Simulation summary

| Formula | Symmetry | Case | Functional | Theoretical bandgap [eV] |
|---|---|---|---|---|
| Fe<sub>3</sub>Co<sub>2</sub> | C2/m, no. 12 | - | HSE06 | 0.0 |
| Be4SeTe3 | P-4m2 | at 2 GPa | M06 | 3.4 |
| Ca<sub>2</sub>BaSeO<sub>6</sub> | R-3, no. 148 | ε<sub>biax</sub> = +2% in the (0001) plane | LDA | 2.3 |
| SnAu<sub>2</sub>MgTe<sub>4</sub> | I-4, no. 82 | - | HSE06 | 0.2 |
| 1T-VSe<sub>2</sub> | - | ε<sub>biax</sub> = -0.8% in the (0001) plane | MN15-L | 0.0 |
| CuScSi | P6<sub>3</sub>/mmc, no. 194 | +1.6% biaxial (0001) strain at constant perpendicular cell length | r²SCAN-L | 0.0 |
| LuYO<sub>3</sub> | Pnma, no. 62 | ε<sub>biax</sub> = +4.5% in the (001) plane | HSE06 | 5.7 |
| Cd2SSe | R3m | +1.5% biaxial strain in the (0001) plane | GGA-PBEsol | 0.6 |